formula & case & theory & remark & BE(Pt 4f7/2) relative to the Fermi edge with single-line experimental calibration [eV] & XPS chemical shift of Pt 4f7/2 from the substrate component [eV] & initial-state contribution to the Pt 4f7/2 core-level shift relative to the substrate peak [eV] & Pt 4f7/2 final-state shift vs. the substrate line [eV] \\
\hline
clean Pt(111) surface & surface Pt atom (bonded to 9 Pt, and to Cl of the adsorbate; level with the adsorbate-free surface's top heavy atom; one of 3 alike) beside reacted HCl (split into Cl (on Pt) and H (on Pt)), coverage 0.94 × 10¹⁴ cm⁻² & r2SCAN ΔSCF on r2SCAN+rVV10 geometries & other products may be lower & 70.98 & -0.08 & -0.21 & 0.13 \\